DFT results

Mg2TlPb in Fm-3m / r2SCAN meta-GGA / energy relative to the most stable decomposition products 77 meV atom⁻¹ / electronic DOS g(E_F) 0.38 per eV per atom
BaO6SnSrTi in F-43m, no. 216 / HSE06 hybrid DFT / calculated energy gap 4.80 eV
O6Rb2SrTe2 in R-3, no. 148 / DFT (PBEsol) / magnetization M 0.00 μ_B/atom
Na3AlH6 in P21/c / r2SCAN+rVV10 / magnetization M 0.00 μ_B/atom